amorphous Al$_2$O$_3$ with 7.2 OH/nm², reaction O-H* + MoCl5 → O-MoCl4* + HCl at a full inhibitor layer of aniline (bound by aniline + OH* → C6H6N* + H2O; 4.5 per nm²), in-plane cell area 1.11 nm², pressure of the gas 10 Pa by transition-state theory on HSE06-D3(BJ)//r²SCAN+rVV10 (remark: not checked against measurements; from a constrained structure, not a true saddle; its electronic state is in doubt; one patch of a glass that a learned potential made; the final products' energy is unknown; the slab has a lower form; with estimated vibrations) => log10 of the net turnover frequency in s⁻¹ at 250 °C, neglecting competing reactions -33.5, log10 of the net turnover frequency in s⁻¹ at 400 °C, neglecting competing reactions -26.6, log10 of the net turnover frequency in s⁻¹ at 550 °C, neglecting competing reactions -22.1
amorphous MoO3 with 4.1 OH per nm² (a model of molybdenum's native oxide), reaction O-H* + MoF6 → O-MoF5* + HF, 1.46 nm² cell, gas at 10 Pa by transition-state theory on ωB97M-V//r²SCAN+rVV10 (remark: r2SCAN+rVV10 missed its lab check on sticking probabilities; a higher saddle may lie on the way; an unconfirmed saddle; an upper limit; from a constrained structure, not a true saddle; one patch of a glass that a learned potential made) => log10 of the net turnover frequency in s⁻¹ at 150 °C, neglecting competing reactions -9.4, log10 of the net turnover frequency in s⁻¹ at 250 °C, neglecting competing reactions -7.6, log10 of the net turnover frequency in s⁻¹ at 350 °C, neglecting competing reactions -6.4, log10 of the net turnover frequency in s⁻¹ at 450 °C, neglecting competing reactions -5.4
amorphous Si3N4 with 4.3 NH2 and 4.3 NH per nm², reaction [C5H7O2]* + Ru(dmbd)(CO)3 → [C5H7O2]Ru(dmbd)(CO)2* + CO (Ru(dmbd)(CO)3 = tricarbonyl(2,3-dimethylbutadiene)ruthenium) at a full inhibitor layer of acetylacetone (enol) (bound by Hacac + NH2* → C5H7O2* + NH3; 3.4 per nm²), 1.16 nm² cell, gas at 10 Pa by transition-state theory on rev-vdW-DF2//r²SCAN+rVV10 (remark: not checked against measurements; an unconfirmed saddle; its edge-sharing tetrahedra may be unusually reactive; one patch of a glass that a learned potential made; the slab has a lower form; with estimated vibrations) => log10 of the net turnover frequency in s⁻¹ at 150 °C, neglecting competing reactions -13.6, log10 of the net turnover frequency in s⁻¹ at 250 °C, neglecting competing reactions -11.1, log10 of the net turnover frequency in s⁻¹ at 350 °C, neglecting competing reactions -9.3
methyl-terminated amorphous SiO$_2$ with residual OH (2.8 Si-CH$_3$ and 1.4 OH per nm²), a model of SiOCH, reaction Ru(tmm)(CO)3 → Ru(tmm)(CO)2* + CO (Ru(tmm)(CO)3 = tricarbonyl(trimethylenemethane)ruthenium) at a full inhibitor layer of butyltrihydroxysilane (bound by Si(nBu)(OH)3 → SiC4H11O3* + H*; 2.8 per nm²), in-plane cell area 1.45 nm², pressure of the gas 10 Pa by transition-state theory on optB88-vdW//r²SCAN+rVV10 (remark: not checked against measurements; a surface atom is drawn up, over an unknown barrier; an unconfirmed saddle; one patch of a glass that a learned potential made; the slab may have a lower form; with estimated vibrations) => log10 of the net turnover frequency in s⁻¹ at 150 °C, neglecting competing reactions -15.8, log10 of the net turnover frequency in s⁻¹ at 250 °C, neglecting competing reactions -12.9, log10 of the net turnover frequency in s⁻¹ at 350 °C, neglecting competing reactions -10.9
bare Ru(0001) slab, reaction Hf(NMe2)4 → C8H23HfN4* + H* (by C-H scission; Hf(NMe2)4 = tetrakis(dimethylamido)hafnium) at a full inhibitor layer of hexamethyldisilazane (bound by SiMe3(NHSiMe3) → Si2C6H18N* + ½ H2; 1.9 per nm²), less one molecule per cell,, in-plane cell area 1.57 nm², pressure of the gas 10 Pa by transition-state theory on rev-vdW-DF2//r²SCAN+rVV10 (remark: not checked against measurements; other bonds change too; with estimated vibrations) => log10 of the net turnover frequency in s⁻¹ at 150 °C, neglecting competing reactions 4.1, log10 of the net turnover frequency in s⁻¹ at 250 °C, neglecting competing reactions 4.1, log10 of the net turnover frequency in s⁻¹ at 350 °C, neglecting competing reactions 4.0
pristine TiN(100), reaction RuCp2 → C10H9Ru* + H* (by C-H scission, on the surface's metal atoms; RuCp2 = bis(cyclopentadienyl)ruthenium) at a full inhibitor layer of ethanol (bound by EtOH → C2H5O* + ½ H2; 6.7 per nm²), in-plane cell area 1.78 nm², pressure of the gas 10 Pa by transition-state theory on rev-vdW-DF2//r²SCAN+rVV10 (remark: not checked against measurements; from a constrained structure, not a true saddle; the final products' energy is unknown; with estimated vibrations) => log10 of the net turnover frequency in s⁻¹ at 150 °C, neglecting competing reactions -33.9, log10 of the net turnover frequency in s⁻¹ at 250 °C, neglecting competing reactions -27.4, log10 of the net turnover frequency in s⁻¹ at 350 °C, neglecting competing reactions -22.9
amorphous HfO$_2$ with 6.7 OH/nm², reaction [C6H6N]* + HfCp2Cl2 → Cl* + [C6H6N]Hf(C5H5)2Cl (HfCp2Cl2 = dichlorobis(cyclopentadienyl)hafnium) at a full inhibitor layer of aniline (bound by aniline + OH* → C6H6N* + H2O; 4.2 per nm²), in-plane cell area 1.19 nm², pressure of the gas 10 Pa by transition-state theory on HSE06-D3(BJ)//r²SCAN+rVV10 (remark: not checked against measurements; one patch of a glass that a learned potential made; with estimated vibrations) => log10 of the net turnover frequency in s⁻¹ at 150 °C, neglecting competing reactions -18.5, log10 of the net turnover frequency in s⁻¹ at 250 °C, neglecting competing reactions -15.1, log10 of the net turnover frequency in s⁻¹ at 350 °C, neglecting competing reactions -12.7
amorphous TiO$_2$ with 4.1 OH/nm², reaction O-H* + MoO2Cl2 → O-MoO2Cl* + HCl at a full inhibitor layer of butanethiol (bound by BuSH + OH* → C4H9S* + H2O; 2.7 per nm²), less one molecule per cell,, in-plane cell area 1.46 nm², pressure of the gas 10 Pa by transition-state theory on rev-vdW-DF2//r²SCAN+rVV10 (remark: not checked against measurements; one patch of a glass that a learned potential made; with estimated vibrations) => log10 of the net turnover frequency in s⁻¹ at 250 °C, neglecting competing reactions 0.8, log10 of the net turnover frequency in s⁻¹ at 400 °C, neglecting competing reactions 0.4, log10 of the net turnover frequency in s⁻¹ at 550 °C, neglecting competing reactions 0.2
amorphous Ta2O5 with 4.7 OH per nm², reaction O-H* + MoO2Cl2 → O-MoOCl2(OH)* at a full inhibitor layer of bis(dimethylamino)dimethylsilane (bound by SiMe2(NMe2)2 + H* → SiC4H12N* + C2H7N; 3.1 per nm²), less one molecule per cell,, 1.27 nm² cell, gas at 10 Pa by transition-state theory on r²SCAN+rVV10 (remark: not checked against measurements; one patch of a glass that a learned potential made; other bonds change too; the product can fall back, so it assumes a further step that takes 1 s; the slab has a lower form; with estimated vibrations) => log10 of the net turnover frequency in s⁻¹ at 250 °C, neglecting competing reactions -6.6, log10 of the net turnover frequency in s⁻¹ at 400 °C, neglecting competing reactions -8.2, log10 of the net turnover frequency in s⁻¹ at 550 °C, neglecting competing reactions -9.2
a-Si$_2$N$_2$O with NH$_2$, OH and NH surface densities of 1.7, 3.4 and 3.4 nm⁻², reaction O-H* + HfCp(NMe2)3 → O-Hf(NMe2)3* + CpH (HfCp(NMe2)3 = (cyclopentadienyl)tris(dimethylamido)hafnium), in-plane cell area 1.18 nm², pressure of the gas 10 Pa by transition-state theory on rev-vdW-DF2//r²SCAN+rVV10 (remark: this method missed its lab check on sticking probabilities; its edge-sharing tetrahedra may be unusually reactive; one patch of a glass that a learned potential made; the slab has a lower form; with estimated vibrations) => log10 of the net turnover frequency in s⁻¹ at 150 °C, neglecting competing reactions -4.4, log10 of the net turnover frequency in s⁻¹ at 250 °C, neglecting competing reactions -4.2, log10 of the net turnover frequency in s⁻¹ at 350 °C, neglecting competing reactions -4.0, log10 of the net turnover frequency in s⁻¹ at 450 °C, neglecting competing reactions -3.8
bare W(110), reaction Mo(MeCp)(CO)2(NO) → O* + C8H7MoNO2* (Mo(MeCp)(CO)2(NO) = dicarbonyl(methylcyclopentadienyl)(nitrosyl)molybdenum) at a full inhibitor layer of butanethiol (bound by BuSH → C4H9* + S* + ½ H2; 2.7 per nm²), less one molecule per cell,, 1.48 nm² cell, gas at 10 Pa by transition-state theory on rev-vdW-DF2//r²SCAN+rVV10 (remark: not checked against measurements; an upper limit; other bonds change too; with estimated vibrations) => log10 of the net turnover frequency in s⁻¹ at 150 °C, neglecting competing reactions 4.2, log10 of the net turnover frequency in s⁻¹ at 250 °C, neglecting competing reactions 4.2, log10 of the net turnover frequency in s⁻¹ at 350 °C, neglecting competing reactions 4.1
OH-terminated hexagonal La$_2$O$_3$(0001) at a coverage of 10.0 OH nm⁻², reaction aniline → NHPh* + H* (by N-H scission), in-plane cell area 1.20 nm², pressure of the gas 10 Pa by transition-state theory on r²SCAN+rVV10 (remark: this method missed its lab check on sticking probabilities; includes a rearrangement of the surface; the product can fall back, so it assumes a further step that takes 1 s; the product is barely a minimum; the slab has a lower form; the surface has many forms, and lower ones may exist; with estimated vibrations) => log10 of the net turnover frequency in s⁻¹ at 150 °C, neglecting competing reactions -4.8, log10 of the net turnover frequency in s⁻¹ at 250 °C, neglecting competing reactions -6.5, log10 of the net turnover frequency in s⁻¹ at 350 °C, neglecting competing reactions -7.7, log10 of the net turnover frequency in s⁻¹ at 450 °C, neglecting competing reactions -8.6
W native oxide, modeled as a-WO$_3$ with 4.1 OH/nm², reaction O-H* + Ru(tmm)(CO)3 → O-Ru(CO)3(tmm·H)* (Ru(tmm)(CO)3 = tricarbonyl(trimethylenemethane)ruthenium) at a full inhibitor layer of butylphosphonic acid (bound by BuPO3H2 + OH* → PC4H10O3* + H2O; 1.4 per nm²), in-plane cell area 1.46 nm², pressure of the gas 10 Pa by transition-state theory on r²SCAN+rVV10 (remark: not checked against measurements; one patch of a glass that a learned potential made; the product can fall back, so it assumes a further step that takes 1 s; with estimated vibrations) => log10 of the net turnover frequency in s⁻¹ at 150 °C, neglecting competing reactions -3.4, log10 of the net turnover frequency in s⁻¹ at 250 °C, neglecting competing reactions -5.4, log10 of the net turnover frequency in s⁻¹ at 350 °C, neglecting competing reactions -6.8
bare Cu(111) slab, reaction RuO4 → RuO3* + O* at a full inhibitor layer of ethanol (bound by EtOH → C2H5O* + ½ H2; 4.7 per nm²), less one molecule per cell,, in-plane cell area 1.48 nm², pressure of the gas 10 Pa by transition-state theory on optB88-vdW//r²SCAN+rVV10 (remark: not checked against measurements; an unconfirmed saddle; its electronic state is in doubt; the inhibitors move aside, over an unknown barrier; the product can fall back, so it assumes a further step that takes 1 s; with estimated vibrations) => log10 of the net turnover frequency in s⁻¹ at 150 °C, neglecting competing reactions -2.7, log10 of the net turnover frequency in s⁻¹ at 250 °C, neglecting competing reactions -2.0, log10 of the net turnover frequency in s⁻¹ at 350 °C, neglecting competing reactions -1.6
bare Mo(110) slab, reaction [C4H10O3P]* + Mo(CO)6 → [C4H10O3P]Mo(CO)5* + CO at a full inhibitor layer of butylphosphonic acid (bound by BuPO3H2 → PC4H10O3* + ½ H2; 5.9 per nm²), in-plane cell area 1.54 nm², pressure of the gas 10 Pa by transition-state theory on rev-vdW-DF2//r²SCAN+rVV10 (remark: not checked against measurements; from a constrained structure, not a true saddle; its electronic state is in doubt; the final products' energy is unknown; with estimated vibrations) => log10 of the net turnover frequency in s⁻¹ at 150 °C, neglecting competing reactions -74.5, log10 of the net turnover frequency in s⁻¹ at 250 °C, neglecting competing reactions -61.0, log10 of the net turnover frequency in s⁻¹ at 350 °C, neglecting competing reactions -51.7
GaN(0001) with 0.75 ML OH + 0.25 ML H$_2$O on the surface Ga atoms, reaction OH* + aniline → NHPh* + H2O, in-plane cell area 1.05 nm², pressure of the gas 10 Pa by transition-state theory on optB88-vdW//r²SCAN+rVV10 (remark: r2SCAN+rVV10 missed its lab check on sticking probabilities; other bonds change too; the polar slab has an unscreened field; the slab has a lower form) => log10 of the net turnover frequency in s⁻¹ at 150 °C, neglecting competing reactions -8.3, log10 of the net turnover frequency in s⁻¹ at 250 °C, neglecting competing reactions -7.3, log10 of the net turnover frequency in s⁻¹ at 350 °C, neglecting competing reactions -6.7, log10 of the net turnover frequency in s⁻¹ at 450 °C, neglecting competing reactions -6.2
hydroxylated m-ZrO$_2$($\bar{1}$11), bridging OH coverage 4.5 nm⁻², reaction Ru(tmm)(CO)3 → RuC7H6O3* (in which its C bonds to the surface's O; Ru(tmm)(CO)3 = tricarbonyl(trimethylenemethane)ruthenium), in-plane cell area 1.33 nm², pressure of the gas 10 Pa by transition-state theory on HSE06-D3(BJ)//r²SCAN+rVV10 (remark: r2SCAN+rVV10 missed its lab check on sticking probabilities; the product can fall back, so it assumes a further step that takes 1 s; with estimated vibrations) => log10 of the net turnover frequency in s⁻¹ at 150 °C, neglecting competing reactions -4.4, log10 of the net turnover frequency in s⁻¹ at 250 °C, neglecting competing reactions -6.3, log10 of the net turnover frequency in s⁻¹ at 350 °C, neglecting competing reactions -7.6, log10 of the net turnover frequency in s⁻¹ at 450 °C, neglecting competing reactions -8.4
bare Pt(111), reaction MoCl5 → MoCl4* + Cl* at a full inhibitor layer of acetic acid (bound by AcOH → C2H3O2* + ½ H2; 7.2 per nm²), less one molecule per cell,, 1.67 nm² cell, gas at 10 Pa by transition-state theory on rev-vdW-DF2//r²SCAN+rVV10 (remark: not checked against measurements; each molecule is taken to wait as the bound ion; the adsorbed precursor is ionized, so this holds only at about one per cell; the inhibitors move aside, over an unknown barrier; the product can fall back, so it assumes a further step that takes 1 s; with estimated vibrations) => log10 of the net turnover frequency in s⁻¹ at 250 °C, neglecting competing reactions -18.8, log10 of the net turnover frequency in s⁻¹ at 400 °C, neglecting competing reactions -17.7, log10 of the net turnover frequency in s⁻¹ at 550 °C, neglecting competing reactions -16.9
Cl-terminated Si(100)-(2×1), one Cl per surface dimer atom, reaction B2H6 → B2H5* + H* (opening one of the surface's Si-Si bonds), in-plane cell area 1.18 nm², pressure of the gas 10 Pa by transition-state theory on optB88-vdW//r²SCAN+rVV10 (remark: r2SCAN+rVV10 missed its lab check on sticking probabilities; the product can fall back, so it assumes a further step that takes 1 s; with estimated vibrations) => log10 of the net turnover frequency in s⁻¹ at 150 °C, neglecting competing reactions -25.3, log10 of the net turnover frequency in s⁻¹ at 250 °C, neglecting competing reactions -20.3, log10 of the net turnover frequency in s⁻¹ at 350 °C, neglecting competing reactions -18.0, log10 of the net turnover frequency in s⁻¹ at 450 °C, neglecting competing reactions -17.1
amorphous InGaZnO$_4$ with 6.9 OH/nm², reaction Hf(NMe2)4 → Hf(NMe2)3* + NMe2* (Hf(NMe2)4 = tetrakis(dimethylamido)hafnium), in-plane cell area 1.16 nm², pressure of the gas 10 Pa by transition-state theory on optB88-vdW//r²SCAN+rVV10 (remark: r2SCAN+rVV10 missed its lab check on sticking probabilities; a lower, reacted state exists; crowded by its periodic images; one patch of a glass that a learned potential made; the product can fall back, so it assumes a further step that takes 1 s; the saddle may be that of another motion; the slab has a lower form; with estimated vibrations) => log10 of the net turnover frequency in s⁻¹ at 150 °C, neglecting competing reactions -10.2, log10 of the net turnover frequency in s⁻¹ at 250 °C, neglecting competing reactions -8.4, log10 of the net turnover frequency in s⁻¹ at 350 °C, neglecting competing reactions -7.1, log10 of the net turnover frequency in s⁻¹ at 450 °C, neglecting competing reactions -6.5
Cu$_2$O(100) with a bridging OH density of 5.6 nm⁻², as a model of the native oxide on Cu, reaction MoCp2H2 → MoH(C5H5)2* + H* (MoCp2H2 = bis(cyclopentadienyl)dihydridomolybdenum), in-plane cell area 1.43 nm², pressure of the gas 10 Pa by transition-state theory on rev-vdW-DF2//r²SCAN+rVV10 (remark: this method missed its lab check on sticking probabilities; a lower path may exist; the product can fall back, so it assumes a further step that takes 1 s) => log10 of the net turnover frequency in s⁻¹ at 150 °C, neglecting competing reactions -11.2, log10 of the net turnover frequency in s⁻¹ at 250 °C, neglecting competing reactions -9.2, log10 of the net turnover frequency in s⁻¹ at 350 °C, neglecting competing reactions -8.9, log10 of the net turnover frequency in s⁻¹ at 450 °C, neglecting competing reactions -9.5